Crystal, Space group, System, Functional, Result
cesium peroxide, Immm, "(010) surface plane, 12.7 Å thick layer", optB86b-vdW, electron affinity 1.7 eV
SiGeN₂O, Cc, -, PBE, crystal density 3.639 g cm⁻³; avg. NN distance r_NN 1.707 Å; lattice parameter a 5.672 Å; cell length b 9.143 Å; unit-cell edge length c 5.667 Å; conventional unit cell angle β 116.0 deg